Calculated properties

Task: estimate the DFT (r2SCAN) result for YPt2In [P63/mmc].
Answer: plasma frequency ω_p 4.81 eV, RMS Fermi velocity 5.56 ×10⁵ m/s, product of resistivity and mean free path 13.4 ×10⁻¹⁶ Ω m², lowest plasma frequency ω_p 4.29 eV, largest intraband plasma frequency 5.05 eV and ρλ along the most favorable axis 12.2 ×10⁻¹⁶ Ω m²

Q: What does DFT (r2SCAN) give for PdSnSb [F-43m, No. 216]?
A: The partial DOS of Pd 4d states at E_F per eV and Pd atom is 0.28, the partial DOS of Sn 5s states at E_F per eV and Sn atom is 0.21, the partial DOS of Sn 5p states at E_F per eV and Sn atom is 0.42, the partial DOS of Sb 5s states at E_F per eV and Sb atom is 0.13 and the partial DOS of Sb 5p states at E_F per eV and Sb atom is 0.58.

Q: What does r²SCAN+U give for K2Mn3F8 [C2/m, No. 12]?
A: The onset of opposite-spin states below the top of the valence band is 3.31 eV and the energy separation between the spin-up and spin-down conduction band minima is 0.59 eV.

Task: estimate the DFT (r2SCAN) result for Y3SnS2 [P-3m1, No. 164].
Answer: yttrium 4d occupation number per atom 2.1, tin 5s occupation number per atom 1.4, band center ε_5s − E_F of occupied Sn states -7.40 eV, tin 5p occupation number per atom 3.0, band center ε_5p − E_F of occupied Sn states -1.96 eV and sulfur 3p occupation number per atom 4.6